gaseous FeCl2(CO)4⁻, doublet, anion of: tetracarbonyldichloroiron | ωB97X-D3(BJ) | angle between two Fe–Cl bonds: 180 degrees